CuGaMo2O8 [C2/c] | r2SCAN | magnitude of the Ga quadrupole coupling constant 10.3 MHz | position of the highest-frequency peak in the gallium NQR spectrum 5.52 MHz | main component Vzz of the EFG tensor at Mo 8.38 ×10²¹ V/m² | EFG asymmetry parameter η at the Mo site 0.69 | magnitude of the Mo quadrupole coupling constant 4.46 MHz | position of the highest-frequency peak in the molybdenum NQR spectrum 1.24 MHz
YRh2Sb2 [P4/nmm] | r2SCAN | spectral extent of optical hyperbolicity 0.00 eV | mean interband ε″ (800–2500 nm) 27